Simulation summary

DFT-r2SCAN predicts that tetragonal CaMgRu2Ge2 in P4mm has a 400–700 nm absorption cross section per volume of a sphere in water in the small-particle limit of 17 μm²/μm³ and a 700–1350 nm absorption cross section per volume of a sphere in water in the small-particle limit of 4.4 μm²/μm³.